Computed values

HfSe4Sn in No. 88 by LDA (remark: doubtful) -> density of states within about 0.4 eV of the Fermi level 0.232 states/eV per atom
Ge2MoSi2W in No. 99, Mn on the W site, substitution level 1/4 by PBE -> density of states within about 0.4 eV of the Fermi level 0.225 states/eV per atom, spin polarisation near the Fermi level 8.74 %, net spin moment of the cell 0.816 μB, largest spin moment on one atom 0.973 μB
Al3NiRu in No. 107, neutral Ru vacancy, 25-atom simulation cell by PBEsol -> density of states within about 0.4 eV of the Fermi level 0.365 states/eV per atom
PdS6Ta2 in No. 12, Sb on the S site (site 1 of 3), substitution level 1/18 by PBE+D3(BJ) -> density of states within about 0.4 eV of the Fermi level 0.262 states/eV per atom
RuCoPtNi in P4mm by r²SCAN -> density of states within about 0.4 eV of the Fermi level 1.088 states/eV per atom, spin polarisation near the Fermi level -11.98 %, largest spin moment on one atom 1.825 μB
1T-titanium diselenide, Bi on the Se site, substitution level 1/18 by r2SCAN+D3(BJ)-ATM -> density of states within about 0.4 eV of the Fermi level 0.371 states/eV per atom
HfN3NbTi in No. 5 by LDA -> density of states within about 0.4 eV of the Fermi level 0.377 states/eV per atom
W2Ti2C3Si in P-3m1, Nb substituting for W (6-fold site), 25% Nb by r²SCAN -> density of states within about 0.4 eV of the Fermi level 0.360 states/eV per atom
Zr2CN in Pmmm, O substituting for N, under +3% of biaxial strain in the (100) plane ({110} on the underlying cubic axes), 1 in 8 by LDA -> density of states within about 0.4 eV of the Fermi level 0.269 states/eV per atom
MoO2S2W in No. 187, In on the Mo site, biaxially strained by -1% in the ordered crystal's own (0001) plane, 1 out of 4 by r²SCAN (remark: doubtful) -> density of states within about 0.4 eV of the Fermi level 0.253 states/eV per atom
NaBi in P4/mmm, neutral Na-on-Bi antisite, 32-atom cell by WC -> density of states within about 0.4 eV of the Fermi level 0.383 states/eV per atom
GaAlNAs in R3m by PBE -> density of states within about 0.4 eV of the Fermi level 0.155 states/eV per atom
Ga2Mn3N2V3 in No. 115 by PBE -> density of states within about 0.4 eV of the Fermi level 0.913 states/eV per atom, spin polarisation near the Fermi level -11.24 %, largest spin moment on one atom 1.866 μB
Co2O5Sr2 in No. 123, N on the O site (site 2 of 2), x_N = 20% by LAK (remark: doubtful) -> density of states within about 0.4 eV of the Fermi level 0.340 states/eV per atom, spin polarisation near the Fermi level -61.86 %
CTi2Zr in No. 194 by PBEsol -> density of states within about 0.4 eV of the Fermi level 0.823 states/eV per atom
Nb3S4 in No. 176 by rev-vdW-DF2 -> density of states within about 0.4 eV of the Fermi level 0.442 states/eV per atom